Crystal	Space group	Case	Theory	Remark	E_form [eV/atom]
W2Fe3P	No. 194	-	PBEsol	-	-0.31
MgAg2SnS4	I222	-	AM05	-	-0.45
ZrSe5	Cmcm	-	LDA	doubtful: it includes the strain energy of another functional's geometry	-0.71
H4Pb2CuO4Br2	P4mm	-	SevenNet-l3i5 (machine-learned potential)	-	-0.98
Sn4Ge2S3Te3	P2/m	-	PBEsol	-	-0.21
La2Fe17	No. 166	-	HSE06	doubtful: it includes the strain energy of another functional's geometry	0.22
Cd6SSe4Te	No. 156	-	PBEsol	-	-0.43
SnSi7C2Ge6	No. 160	-	TPSS	doubtful: it includes the strain energy of another functional's geometry	0.25
VPdS2	No. 187	-	r2SCAN	-	-0.84
Co2Pt4AuCu	No. 99	-	HSE06	doubtful: it includes the strain energy of another functional's geometry	-0.27
Na2TlNbO4	No. 121	-	PBEsol	-	-2.02
CdHg4SeTe4	No. 44	-	optB88-vdW	-	-0.21
Co5Cu	P-6m2	-	PET-OMat-S (machine-learned potential)	-	0.04
Ti8LiPdZn2	No. 139	-	PBEsol	-	-0.17
NiFe	No. 131	started as Pmmm	r²SCAN+rVV10	doubtful: it includes the strain energy of another functional's geometry	-0.09
Ba5Sb2OSe	No. 123	-	PBEsol	-	-1.60